DFT results

- amorphous indium-zinc oxide (5:1 In:Zn), In atom (bonded to 6 O at 2.16 to 2.39 Å), defect-free, quenched sample 4: LAK on r2SCAN geometries (remark: such values missed their lab check, which had only other elements; a learned potential made the glass) ¹¹⁵In NMR quadrupolar coupling parameter C_Q 145 MHz
- a-In–Ga–Zn–O with cation ratio In:Ga:Zn = 1:2:1, In atom (bonded to 5 O at 2.04 to 2.35 Å), defect-free, quenched sample 5: r2SCAN with semicore states (remark: such values missed their lab check, which had only other elements; a learned potential made the glass) ¹¹⁵In NMR quadrupolar coupling parameter C_Q 393 MHz
- amorphous indium-gallium oxide (3:1 In:Ga), In atom (bonded to 5 O at 2.09 to 2.22 Å) (the higher in coupling of 2 such), defect-free, quenched sample 6: r2SCAN with semicore states (remark: such values missed their lab check, which had only other elements; a learned potential made the glass) ¹¹⁵In NMR quadrupolar coupling parameter C_Q 233 MHz
- a-In–Ga–Zn–O with cation ratio In:Ga:Zn = 10:1:1, In atom (bonded to 6 O; 3.38 Å from the defect) at interstitial H (charge -1; as a hydroxyl; nearest metals In at 2.4 Å, In at 2.7 Å, In at 2.8 Å, Ga at 2.9 Å and In at 3.4 Å): LAK on r2SCAN geometries (remark: such values missed their lab check, which had only other elements; a learned potential made the glass; the structure isn't a minimum in HSE06; it may ionize in a larger cell; metals trap two of the electrons, and in HSE06 such forms are almost never as stable as charge +1; includes a lasting rearrangement of the glass) ¹¹⁵In NMR quadrupolar coupling parameter C_Q -300 MHz
- amorphous indium-gallium oxide (1:1 In:Ga), In atom (bonded to 5 O; to 6 O without the defect; 3.44 Å from the defect) at an O vacancy with one H 3.4 Å away (charge -1; as H on metal; the missing O was bonded to 3 In and 1 Ga; the metals nearest to the vacant site are In at 1.5 Å, In at 2.0 Å, Ga at 2.2 Å, In at 3.3 Å and Ga at 3.6 Å): r2SCAN (remark: such values missed their lab check, which had only other elements; a learned potential made the glass; metals trap two of the electrons, and in HSE06 such forms are almost never as stable as charge +1) ¹¹⁵In NMR quadrupolar coupling parameter C_Q 311 MHz, ηQ 0.68
- amorphous indium-zinc oxide (1:3 In:Zn), In atom (bonded to 6 O; 3.87 Å from the defect) at interstitial H (charge -1; as a hydroxyl; nearest metals Zn at 2.5 Å, Zn at 2.6 Å, Zn at 2.7 Å, Zn at 2.7 Å and Zn at 2.8 Å): r2SCAN (remark: such values missed their lab check, which had only other elements; a learned potential made the glass; it may ionize in a larger cell; metals trap two of the electrons, and in HSE06 such forms are almost never as stable as charge +1; includes a lasting rearrangement of the glass) ¹¹⁵In NMR quadrupolar coupling parameter C_Q 136 MHz, ηQ 0.59
- amorphous indium-gallium oxide (1:2 In:Ga), In atom (bonded to 5 O and 1 H; to 6 O without the defect; 2.10 Å from the defect) at an O vacancy holding one H (charge +1; as H on metal; the missing O was bonded to 2 In and 1 Ga; nearest metals Ga at 1.7 Å, In at 2.1 Å, In at 2.3 Å, Ga at 3.4 Å and Ga at 3.5 Å): r2SCAN (remark: such values missed their lab check, which had only other elements; a learned potential made the glass) ¹¹⁵In NMR quadrupolar coupling parameter C_Q 156 MHz, ηQ 0.21
- low-density a-InGaZnO₄ (ρ = 4.75 g/cm³), In atom (bonded to 3 O and 1 H; to 4 O without the defect; 1.87 Å from the defect) at an O vacancy with one H 4.3 Å away (charge +1; as H on metal; the missing O was bonded to 2 In and 1 Ga; the metals nearest to the vacant site are Ga at 1.9 Å, In at 2.4 Å, In at 2.9 Å, Zn at 3.3 Å and Zn at 4.0 Å): LAK on r2SCAN geometries (remark: such values missed their lab check, which had only other elements; a learned potential made the glass) ¹¹⁵In NMR quadrupolar coupling parameter C_Q 321 MHz